Computed values

tetragonal SnAu2Pd2 in I4/mmm, at the lattice parameters of Pd2Au2Al | BEEF-vdW | density of states within about 0.2 eV of the Fermi level: 0.367 states/eV per atom